DFT (r2SCAN) run on MgZnO₂ [Pmc2₁], P_Mg defect, an ordered alloy finished: minimum P–O interatomic distance in charge state +3 = 1.56 angstrom, off-centre displacement of the P atom at charge +3 = 0.06 angstrom, minimum P–O interatomic distance in charge state +1 = 1.64 angstrom, off-centre displacement of the P atom at charge +1 = 0.09 angstrom
HISS run on zinc blende SiGe, (B_Si + V_Si) complex, an ordered alloy, net spin 0 μB at charge +1 and 1 μB at charge 0 (remark: the same atoms are lower as another defect; such values missed their lab check) finished: vertical emission energy for radiative electron capture at charge state +1 = 0.97 eV, vertical optical ionization energy, electron to the conduction band, initial charge state 0 = 1.22 eV, Eem^vert (h⁺ capture, initial q = 0) = 0.13 eV, vertical valence-band-to-defect transition energy, initial charge +1 = 0.38 eV
DFT (PBEsol) run on Rh monomer at a close-packed step on Au(100) (remark: the adatom is metastable, as it's lower once it enters or rearranges the surface; functionals disagree on its spin) finished: energy at the lower step edge relative to the terrace = -0.266 eV
RPBE//rev-vdW-DF2 run on HCO(ads) → CO(ads) + H(ads) on HfSi(210) (Si termination, b < c < a setting) (remark: not checked against measurements) finished: energy of reaction with all species adsorbed separately = 0.24 eV
r²SCAN+rVV10 run on (110) surface of silicon with every outermost atom terminated by a single hydrogen atom, etch step (*Si)(*SiH)2SiI + I2(g) → (*SiH)2SiI2 + *SiI (I2 breaking the Si-Si back bond), 1.25 nm² cell (remark: its k-points omit Γ, so the gap may be too wide) finished: position of the slab's highest filled level prior to reaction, with the vacuum level set to zero = -5.46 eV, lowest unoccupied orbital energy of the initial slab on the absolute vacuum scale = -3.39 eV
r²SCAN-D4//ωB97X-D3(BJ) run on gaseous Zr(NMe2)3(OSiH3), name: tris(dimethylamido)(siloxo)zirconium (remark: not checked against measurements) finished: vertical ionisation energy (VIE) = 7.23 eV, adiabatic ionization energy (AIE) = 6.75 eV
DFT (r2SCAN) run on amorphous In-Ga-Zn-O (In:Ga:Zn = 3:1:2), In atom (bonded to 5 O and 1 H; to 5 O without the defect; 1.95 Å from the defect) at interstitial H (charge -1; as H on metal; nearest metals In at 1.9 Å, In at 2.0 Å, Zn at 2.3 Å, Zn at 2.8 Å and In at 3.2 Å) (remark: not checked against measurements; a learned potential made the glass; usually not the lowest form at this charge; without the cell's charged background, about 0.2 eV higher per unit of positive charge; with the core hole its sign may differ) finished: In 1s binding energy shift in the initial-state approximation, relative to the In mean in the pristine film = -0.01 eV, initial-state contribution to the In 1s binding energy shift, referenced to the same atom with no defect present = -0.41 eV
rev-vdW-DF2 run on reaction Mo((CH3)3CN)2(N(CH3)2)2* → Mo(CH3C(CH2)(CH3)N)((CH3)3CN)(N(CH3)2)2* + H* on Si-terminated tetragonal MoSi2(112) precovered with 4.8 CH3 per nm², 1.65 nm² cell (remark: this method missed its lab check on clean surfaces' barriers; the surface itself rearranges; the layer rearranges into a higher form than its reference, and a lower one may exist; it binds differently on the clean surface) finished: difference in gas-referenced transition-state energy between the covered and clean surfaces (covered − clean) = 3.18 eV
PBEsol on rescaled r²SCAN geometries run on dinickel silicide [Pnma], freestanding 0.74 nm (010) film, 4 atomic layers, 300 K, current along [100] (remark: not checked against measurements) finished: Sharvin conductance per width GSh/W at a Fermi-level offset of -0.2 eV = 4.31 G₀/nm, Sharvin conductance per width GSh/W at a Fermi-level offset of -0.1 eV = 4.46 G₀/nm, Sharvin conductance per width GSh/W at a Fermi-level offset of +0.1 eV = 6.26 G₀/nm, Sharvin conductance per width GSh/W at a Fermi-level offset of +0.2 eV = 7.01 G₀/nm
hybrid DFT (HSE06) run on interstitial H near the interface of SiO2 on relaxed Si0.5Ge0.5(001), 8.6 Å into the Si0.5Ge0.5 from interface 1, bonded to 2 Si at charge +1, bonded to 1 Si at charge -1 (remark: one site in one model) finished: net spin moment, q = 0 = 1 μ_B, d(H–Si), shortest bond of the H atom, q = 0 = 1.637 angstrom, q_IAO(H), charge state 0 = -0.11 e, maximum Hirshfeld spin moment on a single atom (Si), charge state 0 = 0.24 μ_B
PBEsol (partly with r²SCAN force constants) + T-matrix and Boltzmann transport run on monoclinic gallium sesquioxide, Sr_Ga defect, octahedral Ga site, charge -1, no free-carrier scattering, 1e20 defects/cm³, axes b < c < a (remark: the same calculation in r2SCAN missed its lab check on dopants that give free carriers; the defect's scattering is probably a little low) finished: lattice thermal conductivity along the a axis at 300 K = 9.77 W m-1 K-1, b-axis lattice thermal conductivity κ_lat at 300 K = 16.2 W m-1 K-1, κph (⊥ ab, T = 300 K) = 12.4 W m-1 K-1
ωB97X-D3(BJ) run on transition state of the gas-phase ligand exchange MoH2Cp2 + TiCl4 → MoHCp2Cl + TiHCl3, singlet path finished: imaginary frequency magnitude = 269 1/cm, d(Mo–Ti) of the additional bond between the reactants = 3.54 angstrom, Mo-Ti Mayer bond order (extra bond between the reactants) = 0.21, sum of Hirshfeld charges on the atoms of the first reactant = 0.55 e
BEEF-vdW on rev-vdW-DF2 geometries run on bare monoclinic ZrO₂(1̄11) substrate, ordered monolayer of the carboxylic acid C13H10O2 (R-COOH → RCOO* + H*, R = biphenyl-4-yl, H* on a surface anion), 2.25 molecules per nm², 1 per cell (remark: not checked against measurements) finished: ΔE_rxn per molecule (vs uncoated surface + gas, negative if favourable) = -2.42 eV
hybrid DFT (HSE06) run on Si4O5N2 on Si(001), Si atom (bonded to 1 H at 1.47 Å, 2 O at 1.64 to 1.68 Å and 1 N at 1.76 Å; bonded to the added H; 1.7 Å into the amorphous Si4O5N2 from the interface) at an O vacancy with added H (charge 0; spin moment 1 μB; 0.3 Å into the amorphous Si4O5N2 from the interface) in a stack (remark: one small model of the interface) finished: silicon partial atomic charge (IAO scheme, ground state) = 1.49 e
RPBE run on V at the [11̄0] Σ19 (116) symmetric tilt grain boundary in bcc Mo, one solute atom per 0.61 nm² (remark: only its sign in r2SCAN was checked against measurements) finished: change in ideal work of separation per segregant atom, Rice-Wang thermodynamic model, segregant at its most favourable site on either fracture surface (negative if embrittling) = 0.38 eV
DFT (r2SCAN) run on amorphous ternary oxide containing indium and zinc in a mole ratio of 1 to 5, 11 O atoms (those within 4 Å of the defect) at an O vacancy (charge +2; the missing O was bonded to 2 In and 2 Zn; nearest metals In at 2.4 Å, In at 2.5 Å, Zn at 2.6 Å, Zn at 2.6 Å and Zn at 3.4 Å) (remark: not checked against measurements; a learned potential made the glass; without the cell's charged background, about 0.2 eV higher per unit of positive charge) finished: site-averaged initial-state O 1s CLBE shift relative to the same sites without the defect = 0.11 eV
DFT (r2SCAN) run on dipalladium silicide [P6̄2m], interstitial Cl diffusion, on the way Cl takes a site of Pd and pushes that atom out (remark: not checked against measurements; the whole cell distorts at a saddle, so it may depend much on the cell's size; the small cell strains the saddle, raising its energy; the barrier within one plane is at rougher settings; one hop wasn't confirmed by a DFT saddle, so a barrier may be higher; a lower path may have been missed) finished: diffusion barrier in the (001) plane without zero-point correction = 2.11 eV, (001) in-plane migration barrier with zero-point correction = 2.11 eV
DFT (PBEsol) run on NiAl [Pm-3m], randomly placed Mo atoms on Ni sites, 11.8 per 100 lattice sites, or 24% of the Ni sites finished: minimum interatomic distance r_min for Mo-Mo pairs = 2.44 angstrom, closest Mo···Ni contact = 2.73 angstrom, closest Mo···Al contact = 2.48 angstrom, minimum interatomic distance r_min for Ni-Ni pairs = 2.66 angstrom, closest Ni···Al contact = 2.35 angstrom, minimum interatomic distance r_min for Al-Al pairs = 2.64 angstrom
PBEsol on HSE06 geometries run on wurtzite aluminium nitride, (Ge_Al + Zr_Al) complex, charge +1, spin 1/2, about Cs symmetry, nucleus: Al with 4 N at 1.85 to 1.90 Å, 3.2 Å from the atom with the most spin, mean of 2 alike (remark: this charge is never the stable one; the isotropic part lacks core polarization) finished: isotropic component of the aluminum-27 hyperfine interaction = 9.60 MHz, ²⁷Al dipolar hyperfine coupling b (A∥ = a_iso + 2b) = 0.98 MHz
DD-PBE0 on HSE06 geometries run on monoclinic HfO2 [P21/c], C on O's site next to Zr on Hf's site, charge +3, spin 1/2, on the O site with 3 Hf at a mean 2.08 Å, about C1 symmetry, nucleus: Zr with 6 O at 2.01 to 2.22 Å and 1 C at 2.63 Å, part of the defect, 2.63 Å from the atom with the most spin finished: quadrupolar coupling constant of ⁹¹Zr = 49.1 MHz, net spin within the atom's Voronoi cell = 0.006 electrons
r²SCAN on HSE06 geometries run on hafnium zirconate [Pc], (La_Zr + Ti_Hf) complex, polar orthorhombic phase, Hf and Zr in alternate (001) planes, charge -2, spin 1/2, about C1 symmetry, nucleus: O with 1 Hf at 2.08 Å, 2 Zr at 2.08 to 2.19 Å and 1 Ti at 2.48 Å, 2.48 Å from the atom with the most spin (remark: in a test radical the isotropic part was over 25% off the all-electron value) finished: Fermi contact hyperfine coupling a_iso of ¹⁷O = -3.67 MHz, ¹⁷O anisotropic HFCC A_aniso (A∥ = A_iso + 2A_aniso) = -0.94 MHz
PBEsol + non-self-consistent spin-orbit coupling on rescaled r²SCAN geometries run on Ir [Fm-3m], free-standing 3.11 nm thick (111) film, 14 atomic layers, with 7.8 N atoms/nm² adsorbed in an ordered layer on the top face, 300 K, current along [10-1] (remark: not checked against measurements) finished: width-normalized ballistic conductance = 54.3 G₀/nm, area-normalized ballistic conductance = 1.36 ×10¹⁵ S/m², bulk-normalized ballistic conductance per area = 0.700, conductivity normalised by its bulk value at the same constant τ = 0.505, ballistic conductance normalized to the clean-film value in the same crystallographic direction = 0.802
rev-vdW-DF2//r²SCAN+rVV10 run on CO adsorption on GaAs(110) bearing Ga–OH and As–H terminations, one per top atom, coverage 0.74 per nm², intact (remark: not checked against measurements; the surface is metastable, as it has a lower form; at best metastable, as a reacted form is lower in r2SCAN+rVV10) finished: adsorption energy, negative when adsorption is favourable = -0.18 eV
r²SCAN+rVV10 run on Sn_4/C54-TiSi₂(001) (bare), lowest heaped or upright form (remark: the thin slab distorts; the surface is metastable, as it has a lower form) finished: minimum Sn–Sn distance within the cluster = 2.87 angstrom, distance to the nearest surface Si atom = 2.61 angstrom, net Bader charge of the cluster = -0.44 e, cluster net spin magnetic moment from Hirshfeld analysis = 0.0 μ_B, adhesion energy relative to the free cluster frozen in its supported geometry (positive = bound) = 7.20 eV